Calculated properties

We ran PBE0@PBE on tetragonal AsF<sub>5</sub> (I4/m) (biaxially strained by -1.6% in the (001) plane) and found that its calculated bandgap energy is 6.84 eV.
When orthorhombic HfNiGe<sub>2</sub> (Pmc2<sub>1</sub>) is calculated with r2SCAN (remark: doubtful: it includes the strain energy of another functional's geometry), the E<sub>form</sub> is -0.27 eV atom⁻¹.
When rhombohedral In<sub>4</sub>Ga<sub>3</sub>Sb<sub>7</sub> (R3m) (R3m-type order, 14% pairs of dissimilar atoms) is calculated with PBEsol, the crystal density is 5.629 g/cm³, the avg. NN distance r<sub>NN</sub> is 2.725 Å, the cell length a is 4.492 Å and the c-axis lattice parameter is 77.03 Å.
When NaCl-type SnAs is calculated with PBEsol, the crystal density is 6.881 g/cm³, the avg. NN distance r<sub>NN</sub> is 2.859 Å, the cell length a is 5.718 Å and the ⟨d<sub>NN</sub>⟩ (As site, 6-fold coordination) is 2.859 Å. Measurements on it find a = 5.725 Å (rock salt).
When hexagonal MoAs (P6<sub>3</sub>/mmc) is calculated with PBEsol, the V/N is 15.8 Å^3/atom.
When TiSnSe4 (P3m1) (+0.75% uniaxial strain along [0001]) is calculated with PBE+D3(BJ), the strain averaged over the two transverse directions is -0.088 %.
When scacchite (MnCl2) (R-3m) is calculated with LDA (remark: not the ground state; doubtful), the hole effective mass (harmonic mean over directions) is 1.404 m₀.
We ran rSCAN on Pb3Si (P-4m2) and found that its electronic density of states near the Fermi level (within about 0.2 eV) is 0.223 states/eV per atom and its mean Fermi speed is 6.639 10⁵ m/s.